When the first intermediate in the aqueous cleavage of the Si-O bond of Si-OH at a bridgehead of the cage Si(OSiH2O)3SiH (a cluster model of SiO2) by water (3 further explicit waters, in pure water, associative path; at this point: adduct) is calculated with ωB97M-V/SMD//B3LYP-D4, the Si–O(leaving group) Wiberg bond index is 0.71, the IAO charge on the central Si atom is 1.87 e and the q_IAO(leaving O) is -0.87 e.
When the intermediate in the aqueous cleavage of the Si-O bond of SiH2(SiH3)-OH (a cluster model of silicon) by OH⁻ (3 further explicit waters, etchant at 1 mol/L, associative path; at this point: adduct) is calculated with ωB97M-V/SMD//B3LYP-D4, the Si–O(leaving group) Wiberg bond index is 0.48, the IAO charge on the central Si atom is 0.90 e and the q_IAO(leaving O) is -0.93 e.